crystal; space group; system; theory; remark; result; observed
tetragonal Co3Si; I4/mcm; (101) face, thickness t = 4.0 Å; PBEsol+SOC; -; computed band gap 0.00 eV; bulk Co3Si (phase not stated): band gap = 0 eV (metallic, no gap)
GaAl7N7As; Pm; neutral Al interstitial, 32-atom cell, from the pure elements; DFT (PBEsol); -; ΔE_f 4.94 eV; -
rhombohedral Pd3S8; R-3; substitutional N impurity at the S site (4-fold site), site fraction 1/24; GAM; -; density of states within about 0.4 eV of the Fermi energy 0.428 states/eV per atom; -
monoclinic In3Ga4AsSb6; Cm; neutral Sb vacancy (site 4 of 6), 42-atom supercell, elemental reference states; DFT (PBEsol); doubtful; ΔE_f 2.69 eV; -